{"compound": "Hf3TiAs4", "space_group": "P3m1", "system": "(11-20) surface, 7.4 Å film", "method": "r2SCAN", "workfunction [eV]": 4.20}
{"compound": "HfVO4", "space_group": "C2/m, No. 12", "method": "HSE06", "computed energy gap [eV]": 3.07}
{"compound": "TiSnS3Se", "space_group": "Imm2", "system": "(110) surface, 15.1 Å film", "method": "HSE06", "ionization potential [eV]": 6.54}
{"compound": "Y3RhPd2InSn2 (010) surface", "space_group": "Amm2, No. 38", "system": "film thickness 19.9 Å", "method": "HSE06", "computed energy gap [eV]": 0.00}
{"compound": "Ta2NbMoS8", "space_group": "Pmm2", "system": "neutral S vacancy (next to 2 Nb and 1 Ta), 24-atom cell", "method": "r2SCAN+D3(BJ)", "near-Fermi-level density of states (DOS, window half-width ≈ 0.4 eV) [states/eV per atom]": 0.387}
{"compound": "24R-SiC", "space_group": "R3m", "system": "Pd substituting for Si (site 6 of 8), 3.12% Pd", "method": "HSE06", "remark": "doubtful", "computed largest E_g near the Fermi energy [eV]": 0.599, "experiment": "undoped SiC (24R, R3m): band gap = 2.73 eV (indirect, exciton energy gap, free-exciton binding energy not added, low temperature, optical absorption and luminescence)"}
{"compound": "CuHfP2 (100) surface", "space_group": "P4/nmm, No. 129", "system": "film thickness 10.6 Å", "method": "r2SCAN", "near-Fermi-level density of states (DOS, window half-width ≈ 0.2 eV) [states/eV per atom]": 0.332}
{"compound": "CaMgAuAl", "space_group": "C2/m, No. 12", "method": "MACE-MPA-0 (machine-learned potential)", "bulk modulus B [GPa]": 52}
{"compound": "V3Mo5N8", "space_group": "P-3m1", "method": "r2SCAN+D3(BJ)-ATM", "near-Fermi-level density of states (DOS, window half-width ≈ 0.4 eV) [states/eV per atom]": 0.472}
{"compound": "La4As3Se", "space_group": "P2/c, No. 13", "method": "r2SCAN", "near-Fermi-level density of states (DOS, window half-width ≈ 0.4 eV) [states/eV per atom]": 0.276}
{"compound": "Ti2Mo2CN3", "space_group": "P3m1, No. 156", "system": "Sn_Ti (next to 3 C and 3 N), 1 out of 8", "method": "v2-sregTM", "maximum local spin moment [μB]": 0.166}
{"compound": "OII-hafnium oxide", "system": "Lu_Hf, 1 out of 8", "method": "r2SCAN", "remark": "doubtful: the moment doesn't fit the electron count, so bands are partly filled on this k-mesh", "computed largest E_g near the Fermi energy [eV]": 4.090, "computed HOMO-LUMO gap [eV]": 0.000, "experiment": "undoped HfO2 (phase not stated): band gap = 5.8 eV (approximate value)"}